Q: What does GGA-PBE give for cubic NaLaZr2O6 (Fm-3m, #225)?
A: The V/N is 14.2 Å3/atom.

Q: What does rev-vdW-DF2 give for PbGeP2 (R3m) (at 1.5 GPa)?
A: The volumetric change is -5.553 %.

Task: estimate the PBE+U result for RbGdZnF6 (P21/m).
Answer: formation energy from the elements -3.51 eV atom⁻¹

Task: estimate the PBE+D3(BJ) result for rhombohedral SbAlSe2Te (R3m, #160).
Answer: bulk modulus 38 GPa

Q: What does GW (G0W0@PBE) give for rock-salt KCl (Fm-3m)?
A: The calculated lowest direct bandgap is 8.054 eV.
In the lab, it shows a band gap of 8.7 eV (single crystal, direct).

Q: What does r2SCAN+D3(BJ) give for stannite Cu2CdGeSe4 (I-42m) (-1.2% biaxial strain in the (001) plane)?
A: The calculated lowest direct bandgap is 0.176 eV.
Measurements on unstrained Cu2CdGeSe4 (α, stannite type, I-42m) find a band gap of 1.2 eV.

Q: What does GGA-PBE give for orthorhombic Zr2NTe (Pmm2, #25) (remark: without LO-TO splitting)?
A: The highest phonon wavenumber at q = 0 (without LO–TO splitting) is 343 cm^-1.

Task: estimate the GGA-PBEsol result for monoclinic ZnSiO3 (Cm, #8).
Answer: electron band mass 0.30 m_0

Task: estimate the GGA-PBE result for tetragonal Ba2TiRuO6 (P4/mmm, #123) (ε_biax = +1.5% in the (100) plane) (remark: doubtful).
Answer: net magnetization 0.06 μB per atom

Q: What does r²SCAN give for orthorhombic Ba3Ti2SnO9 (Cmm2, #35) (+2.4% [010] uniaxial strain, lateral dimensions fixed)?
A: The strain energy per atom is 6.951 meV per atom and the σ (uniaxial, tension positive) is 7.170 GPa.

Task: estimate the GGA-PBE result for monoclinic YAlTaNbO8 (P2, #3) (+2% uniaxial deformation along [010]).
Answer: distance from yttrium to the furthest atom in its first coordination sphere 2.322 Å and average strain perpendicular to the loading direction -0.547 %

Q: What does HSE give for a free-standing 2D crystal of SnSSe (biaxial strain ε_∥ = +1.2%) (remark: doubtful)?
A: The ionization potential (IP) is 6.67 eV.